DFT results

Crystal	Case	Functional	Remark	Electron affinity (EA) [eV]
MoW3Se8	sheet, +1% biaxial strain in its plane	GGA-PBEsol	-	3.73
WS2 (tungsten(IV) sulfide)	two-dimensional (2D) nanosheet, +3% uniaxial strain along the shortest lattice vector	WC	-	4.05
In2TeSe	two-dimensional (2D) nanosheet, strained -1% along both in-plane axes	HSE06 hybrid DFT	-	3.48
Mo2Te3S	two-dimensional (2D) nanosheet, strained +1.2% along both in-plane axes	HSE06@PBE	doubtful	3.51
BiInSeTe2	two-dimensional (2D) nanosheet	r2SCAN meta-GGA	doubtful	4.88
Zr2SSe3	two-dimensional (2D) nanosheet	GGA-PBEsol	-	5.27
MoSSe	sheet	DFT-LDA	-	4.39
Sn4SSe7	two-dimensional (2D) nanosheet	HSE06 hybrid DFT	doubtful	5.21
GeS (germanium(II) sulfide)	two-dimensional (2D) nanosheet	PBE0@PBE	-	2.78
WMoO6	two-dimensional (2D) nanosheet	GGA-PBEsol	doubtful	6.94
MoO3	sheet, -1.5% biaxial strain in its plane	PBE+SOC	-	6.75
Zr2S3Se	two-dimensional (2D) nanosheet	rSCAN	-	5.36